DFT results

reduced-density amorphous InGaZnO4 (ρ = 5.24 g cm⁻³), In atom (bonded to 4 O; 3.98 Å from the defect) at an O vacancy (charge 0; the missing O was bonded to 2 Ga and 1 Zn; nearest metals Zn at 1.5 Å, Ga at 1.5 Å, Ga at 2.6 Å, In at 3.3 Å and In at 3.8 Å); DFT-r2SCAN (remark: such values missed their lab check, which had only other elements; a learned potential made the glass; includes a lasting rearrangement of the glass); ¹¹⁵In NQCC (C_Q) 339 MHz; asymmetry parameter of the nuclear quadrupole interaction 0.63